Calculated properties

1. AlₓGa₁₋ₓN (x = 0.8125)/AlₓGa₁₋ₓN (x = 0.0625) interface on GaN(0001): HSE06 with spin–orbit coupling electron barrier from the first layer into the second -0.938 eV, calculated first layer's gap 4.67 eV, calculated second layer's gap 3.35 eV
2. In0.625Al0.375P/GaAs on GaAs(001): HSE06 with spin–orbit coupling electron barrier from the first layer into the second -0.282 eV, hole barrier from the first layer into the second -0.599 eV, calculated first layer's gap 2.19 eV, calculated second layer's gap 1.30 eV
3. AlₓGa₁₋ₓAs (x = 0.1875)/In₀.₅Al₀.₄₃₇₅Ga₀.₀₆₂₅As interface on In₀.₃₇₅Al₀.₆₂₅As(001): HSE06 with spin–orbit coupling electron barrier from the first layer into the second 0.00507 eV, hole barrier from the first layer into the second 0.235 eV, calculated first layer's gap 1.10 eV, calculated second layer's gap 1.34 eV
4. In0.1875Al0.8125N/Al0.125Ga0.875N on ZnO(0001): HSE06 with spin–orbit coupling electron barrier from the first layer into the second -0.234 eV, calculated second layer's gap 3.25 eV
5. In₀.₁₈₇₅Al₀.₇₅Ga₀.₀₆₂₅As/AlAs₁₋ₓPₓ (x = 0.0625) interface on GaAs(001): HSE06 with spin–orbit coupling electron barrier from the first layer into the second -0.102 eV, hole barrier from the first layer into the second 0.248 eV, calculated first layer's gap 1.84 eV, calculated second layer's gap 1.99 eV
6. In0.25Ga0.75As/Al0.75Ga0.25As0.75P0.25 on GaAs(001): HSE06 with spin–orbit coupling electron barrier from the first layer into the second 0.356 eV, hole barrier from the first layer into the second 0.614 eV, calculated first layer's gap 0.950 eV, calculated second layer's gap 1.92 eV
7. GaSb/AlₓGa₁₋ₓSb (x = 0.3125) interface on GaSb(001): HSE06 with spin–orbit coupling electron barrier from the first layer into the second 0.256 eV, hole barrier from the first layer into the second 0.139 eV, calculated first layer's gap 0.589 eV, calculated second layer's gap 0.984 eV
8. In₀.₉₃₇₅Al₀.₀₆₂₅As₀.₁₈₇₅Sb₀.₈₁₂₅/InₓGa₁₋ₓSb (x = 0.625) interface on InSb(001): HSE06 with spin–orbit coupling (remark: a layer has next to no gap) electron barrier from the first layer into the second 0.0607 eV, hole barrier from the first layer into the second -0.126 eV, calculated first layer's gap -0.0700 eV, calculated second layer's gap -0.135 eV
9. GaAs0.5625P0.4375/In0.5625Ga0.4375As0.3125P0.6875 on GaAs(110): HSE06 with spin–orbit coupling electron barrier from the first layer into the second -0.169 eV, hole barrier from the first layer into the second 0.0345 eV, calculated first layer's gap 1.59 eV, calculated second layer's gap 1.46 eV
10. Ge/GaAs₁₋ₓPₓ (x = 0.375) interface on Ge(110): HSE06 with spin–orbit coupling (remark: this method failed a lab check: barrier for electrons) electron barrier from the first layer into the second 0.135 eV
11. AlₓGa₁₋ₓN (x = 0.625)/AlₓGa₁₋ₓN (x = 0.5) interface on AlN(0001): HSE06 with spin–orbit coupling electron barrier from the first layer into the second -0.203 eV, calculated first layer's gap 4.69 eV, calculated second layer's gap 4.37 eV
12. BiInO₃/BaₓCa₁₋ₓSnO₃ (x = 0.5) interface on PbHfO₃(001): a dielectric-dependent hybrid with spin–orbit coupling (remark: this method failed a lab check: barrier for electrons) electron barrier from the first layer into the second -1.06 eV
13. Sr0.5Pb0.5TiO3/SrHfO3 on KTaO3(001): a dielectric-dependent hybrid with spin–orbit coupling (remark: this method failed a lab check: barrier for electrons) electron barrier from the first layer into the second 2.29 eV
14. Al0.875Ga0.125P0.8125Sb0.1875/Al0.6875Ga0.3125As0.0625P0.9375 on AlAs0.4375P0.5625(001): HSE06 with spin–orbit coupling electron barrier from the first layer into the second 0.0238 eV, hole barrier from the first layer into the second 0.380 eV, calculated first layer's gap 1.62 eV, calculated second layer's gap 2.03 eV
15. ZnₓCd₁₋ₓSe (x = 0.0625)/CdₓMg₁₋ₓSe (x = 0.8125) interface on Zn₀.₁₂₅Cd₀.₈₇₅Se(001): HSE06 with spin–orbit coupling electron barrier from the first layer into the second 0.184 eV, hole barrier from the first layer into the second 0.148 eV, calculated first layer's gap 1.41 eV, calculated second layer's gap 1.74 eV
16. Ge₁₋ₓSnₓ (x = 0.125)/Si₁₋ₓGeₓ (x = 0.65625) interface on Ge₀.₉₆₈₇₅Sn₀.₀₃₁₂₅(001): HSE06 with spin–orbit coupling electron barrier from the first layer into the second -0.0389 eV, hole barrier from the first layer into the second 0.387 eV, calculated second layer's gap 0.653 eV
17. ZnSe₁₋ₓTeₓ (x = 0.3125)/In₀.₆₂₅Al₀.₃₁₂₅Ga₀.₀₆₂₅P interface on In₀.₆₂₅Ga₀.₃₇₅P(110): HSE06 with spin–orbit coupling (remark: this method failed a lab check: barrier for electrons) electron barrier from the first layer into the second 0.134 eV
18. Si₁₋ₓGeₓ (x = 0.28125)/Si₁₋ₓGeₓ (x = 0.34375) interface on Si₀.₇₅Ge₀.₂₅(001): HSE06 with spin–orbit coupling electron barrier from the first layer into the second 0.0440 eV, hole barrier from the first layer into the second -0.0643 eV, calculated first layer's gap 1.02 eV, calculated second layer's gap 0.996 eV
19. GaP/GaAs on GaAs0.75P0.25(001): HSE06 with spin–orbit coupling electron barrier from the first layer into the second -0.00182 eV, hole barrier from the first layer into the second -0.392 eV, calculated first layer's gap 1.76 eV, calculated second layer's gap 1.36 eV
20. BaTiO₃/BiScO₃ interface on BiScO₃(001): a dielectric-dependent hybrid with spin–orbit coupling (remark: this method failed a lab check: barrier for electrons) electron barrier from the first layer into the second 0.935 eV
21. β-AlInₓGa₁₋ₓO₃ (x = 0.5)/β-Al₀.₂₅In₀.₅Ga₁.₂₅O₃ interface on β-Ga₂O₃(010): a dielectric-dependent hybrid with spin–orbit coupling electron barrier from the first layer into the second -0.362 eV, calculated first layer's gap 5.14 eV, calculated second layer's gap 4.58 eV
22. InₓGa₁₋ₓAs (x = 0.75)/In₀.₅Al₀.₃₇₅Ga₀.₁₂₅As interface on InP(110): HSE06 with spin–orbit coupling electron barrier from the first layer into the second 0.418 eV, hole barrier from the first layer into the second 0.292 eV, calculated first layer's gap 0.473 eV, calculated second layer's gap 1.18 eV
23. SrSnO₃/PbHfₓTi₁₋ₓO₃ (x = 0.75) interface on KNbO₃(001): a dielectric-dependent hybrid with spin–orbit coupling (remark: this method failed a lab check: barrier for electrons) electron barrier from the first layer into the second 0.108 eV
24. Al₀.₁₂₅Ga₀.₈₇₅As₀.₈₇₅Sb₀.₁₂₅/InₓGa₁₋ₓAs (x = 0.125) interface on GaAs₀.₈₇₅Sb₀.₁₂₅(001): HSE06 with spin–orbit coupling electron barrier from the first layer into the second -0.233 eV, hole barrier from the first layer into the second 0.0761 eV, calculated first layer's gap 1.20 eV, calculated second layer's gap 1.04 eV